Computed values

Compound  Space group  Functional  ρ_calc [g cm⁻³]  Decomposition energy (negative if stable) [meV per atom]  Density of states at the Fermi level [per eV per atom]
CaHf7C4N4  R3m  LDA  12.22  79  0.15